[optB86b-vdW on r2SCAN geometries] TaN (P-62m, hexagonal), migration of the Na interstitial (remark: not checked against measurements; may not be converged with the cell's size): formation energy of the highest transition state for Na migration, referenced to bulk Na = 10.94 eV
[optB86b-vdW on r2SCAN geometries] Nb (Im-3m, cubic), migration of the Zn interstitial (remark: not checked against measurements): formation energy of the highest transition state for Zn migration, referenced to bulk Zn = 3.26 eV